DFT results

DFT (r2SCAN) gives Y4Ge (space group P21/c) an enthalpy of formation of -0.45 eV/atom.

r²SCAN+rVV10 gives AlSc3Te6 (space group P-1) (no spin) an enthalpy of formation of -1.15 eV/atom.

r²SCAN+rVV10 predicts that Er(OH)Se (space group P21/c) has an enthalpy of formation of -2.22 eV/atom.

DFT (r2SCAN) gives PdBaAs2 (space group Cmmm) an enthalpy of formation of -0.87 eV/atom.

In the lab, Cu3P (P63cm) shows a formation enthalpy of -32 kcal/mol. r²SCAN+rVV10 predicts that tricopper phosphide (Cu3P) (space group I-4) has an enthalpy of formation of -0.04 eV/atom.

r²SCAN+rVV10 predicts that Sn3Al2N4 (space group R3m) has an enthalpy of formation of -0.67 eV/atom.

r²SCAN+rVV10 predicts that ZrRhTe4 (space group P63/mmc) has an enthalpy of formation of -0.66 eV/atom.

DFT (r2SCAN) predicts that ilmenite SnTiO3 has an enthalpy of formation of -2.55 eV/atom.

r²SCAN+U gives TaTiO3 (space group C2) an enthalpy of formation of -2.76 eV/atom.

DFT (r2SCAN) predicts that Nb8Si (space group R-3) has an enthalpy of formation of -0.10 eV/atom.

DFT (r2SCAN) gives W3Sn2 (space group P-3m1) (no spin) an enthalpy of formation of 0.05 eV/atom.

r²SCAN+rVV10 gives HfCu4O4 (space group Pcca) an enthalpy of formation of -1.55 eV/atom.

DFT (r2SCAN) predicts that Ir3Cu5 (space group P4132) has an enthalpy of formation of 0.02 eV/atom.

DFT (r2SCAN) predicts that MoAg2K8S8 (space group P2/c) has an enthalpy of formation of -1.02 eV/atom.

r²SCAN+rVV10 predicts that ordered RhAs0.8P0.2 (space group Pnma) has an enthalpy of formation of -0.56 eV/atom.

DFT (r2SCAN) predicts that SrRhAl (space group Pnma) has an enthalpy of formation of -0.56 eV/atom.

r²SCAN+rVV10 predicts that In2VAsSe6 (space group P21/m) has an enthalpy of formation of -0.60 eV/atom.

r²SCAN+U+rVV10 predicts that FeSnO(BO3) (space group Pnma) has an enthalpy of formation of -1.98 eV/atom.

r²SCAN+rVV10 gives Ti2CoTe5 (space group P-3m1) an enthalpy of formation of -0.63 eV/atom.

r²SCAN+rVV10 predicts that CuInZrTe4 (space group P4122) has an enthalpy of formation of -0.56 eV/atom.

r²SCAN+rVV10 gives Mn2Sc2S5 (space group P2/m) an enthalpy of formation of -1.72 eV/atom.

When Ag2Se (P212121) is measured, the formation enthalpy is -38 kJ/mol (298 K). hybrid DFT (HSE06) predicts that disilver selenide (Ag2Se) (space group P4/nmm) has an enthalpy of formation of -0.18 eV/atom.

DFT (r2SCAN) predicts that Ba2CaMnSe4 (space group P21/m) has an enthalpy of formation of -2.00 eV/atom.

DFT (r2SCAN) gives MoZr2CuN4 (space group P1) an enthalpy of formation of -1.13 eV/atom.